Simulation summary

| Crystal | Symmetry | Theory | Width of the hyperbolic frequency range [eV] | avg. Im ε_inter for λ from 800 to 2500 nm |
|---|---|---|---|---|
| Au₄Mg₂YBa | R-3m, no. 166 | DFT (r2SCAN) | 0.00 | 31 |
| AgCu5S4 | Pmmn | DFT (r2SCAN) | 0.00 | 11 |
| ZrTa3 | Cmmm | DFT (r2SCAN) | 0.00 | 39 |
| LaY3Mg2 | P4/mmm | DFT (r2SCAN) | 0.00 | 36 |
| In₃Sc₂La | P4/mmm, no. 123 | DFT (r2SCAN) | 0.00 | 43 |
| NiCoZr₃ | C2/m, no. 12 | DFT (r2SCAN) | 0.00 | 59 |
| Ga₄PdIrY₂ | Amm2, no. 38 | DFT (r2SCAN) | 0.00 | 25 |
| m = 4 monophosphate tungsten bronze W₂O₈P | - | r²SCAN+U | 1.14 | 1.2 |
| Sn₈MgCa₂ | P4/mmm, no. 123 | DFT (r2SCAN) | 0.00 | 63 |
| In₂Mg₂Ca₃ | Immm, no. 71 | DFT (r2SCAN) | 0.26 | 33 |
| Al₂ZnMg₃Y₃ | P-62m, no. 189 | DFT (r2SCAN) | 0.00 | 39 |
| Al₂AgLa | Cmcm, no. 63 | DFT (r2SCAN) | 0.00 | 24 |
| NiBi3 | Pnma | r²SCAN+rVV10 | 0.00 | 50 |
| GaInPd₄La₂ | P-3m1, no. 164 | DFT (r2SCAN) | 0.00 | 26 |
| La8Mg2Zn | C2/m | DFT (r2SCAN) | 0.00 | 52 |
| SnAu₆Y | C2/m, no. 12 | DFT (r2SCAN) | 0.00 | 62 |
| Tl₃Mg₅Rb₂ | I4/mmm, no. 139 | DFT (r2SCAN) | 0.05 | 19 |
| Ga₆Au₂LaBa₃ | P6/mmm, no. 191 | DFT (r2SCAN) | 0.00 | 27 |
| RhVTa | P4mm, no. 99 | DFT (r2SCAN) | 0.00 | 48 |
| AgCoLa₃ | C2/m, no. 12 | DFT (r2SCAN) | 0.00 | 47 |
| Zn₄MgSc | P6/mmm, no. 191 | DFT (r2SCAN) | 0.00 | 21 |
| Al₃CuLa | I4mm, no. 107 | DFT (r2SCAN) | 0.00 | 37 |
| Bi₃AuPd₄Ba₂ | P-4m2, no. 115 | r²SCAN+rVV10 | 0.00 | 26 |
| HfZrPd2 | Amm2 | DFT (r2SCAN) | 0.00 | 44 |